DFT results

| formula | symmetry | theory | hole mass (harmonic mean over directions) [m_e] |
|---|---|---|---|
| HfSi₃C₄ | R3m | PBEsol | 0.676 |